Computed values

K2Fe2CrSe4 [C2/m] by r2SCAN shifted to the HSE06 gap -> photon energy hν at the 10 per micron onset of direct absorption 1.74 eV
rubidium iron molybdate [P-3m1] by r2SCAN + SOC -> orbital magnetic moment of iron with spins along the a axis 0.010 μ_B, orbital contribution to the Fe magnetic moment with spins oriented along [0.50 1 0.08] 0.010 μ_B
Cd2ZnSe2S [Cmc21] by r2SCAN+rVV10 and r2SCAN -> hole effective mass including the polaron correction 0.86 m₀
Co8Ir [I4/mmm] by r2SCAN meta-GGA -> CIELAB a* (+ red, − green) -2, yellowness (b*) 5, C* 5
K6Si2O7 [P21/c], v_Si by HSE06 hybrid DFT -> ε(2+/+) − Ev 0.35 eV
SrAuSb [P-6m2], 197Au Mössbauer spectrum by r2SCAN+rVV10 -> Mössbauer quadrupole splitting of gold 4.09 mm/s, EFG Vzz (Au) 38.6 ×10²¹ V/m², EFG asymmetry (Au) 0.00
Ba2Mg6RhZn [R-3m] by r2SCAN meta-GGA -> mean Bader charge on barium atoms 1.07 e, mean Bader charge on magnesium atoms 1.03 e, mean Bader charge on rhodium atoms -4.70 e, mean Bader charge on zinc atoms -3.61 e
Hf2Cr3Fe [C2/m] by r2SCAN meta-GGA -> stiffness matrix element C15 -7.1 GPa, stiffness matrix element C25 -9.9 GPa
La2NiSi [R3m] by r2SCAN meta-GGA -> occupation n_5d per La atom 2.1, lanthanum 5d band centre (filled states only, Fermi level at zero) -1.76 eV, occupation n_4f per La atom 0.2, lanthanum 4f band centre (filled states only, Fermi level at zero) -1.43 eV, occupation n_3d per Ni atom 8.8, nickel 3d band centre (filled states only, Fermi level at zero) -2.12 eV
Cu2TcI6 [R-3] by r2SCAN + SOC -> magnetocrystalline anisotropy constant -1.22 MJ/m³, magnetic anisotropy energy (MAE) -2.2 meV per magnetic atom
Ti2Pt2GaSb [I-42d] by HSE06 + SOC -> intrinsic carrier conc. (T = 600 K) 9e+14 cm⁻³
Sb2TeSe2 [R-3m] by HSE06 + SOC -> undoped electrical conductivity over relaxation time at 600 K 0.037 ×10¹⁸ per Ω m s, undoped electrical conductivity over relaxation time at 900 K 0.44 ×10¹⁸ per Ω m s